Computed values

crystal, symmetry, method, magnetic moment [Bohr magnetons per atom]
YTh₃C₄, "Pm3̄m, cubic", r2SCAN, 0.00
ScNb₂Al, "F4̄3m, cubic", r2SCAN+rVV10, 0.00
MgTcB₄, "Immm, orthorhombic", r2SCAN, 0.00
MgMo₂Pt, "F4̄3m, cubic", r2SCAN, 0.00
SrCuTeF, "P4/nmm, tetragonal", r2SCAN+rVV10, 0.00
ThPtCd, P-62m, r2SCAN, 0.00
SrSnS₂, "Pm, monoclinic", vdW-DF-cx, 0.00
TlC₂N₃, "Imm2, orthorhombic", r2SCAN+rVV10, 0.00
Bi₂MoO₆, "Aea2, orthorhombic", r2SCAN, 0.00
indium monoselenide (InSe), "I4/mcm, tetragonal", r2SCAN, 0.00
bismuth sulfoiodide (BiSI), "C2/m, monoclinic", r2SCAN+D3, 0.00
BiRhO₃, "R3c, rhombohedral", r2SCAN, 0.00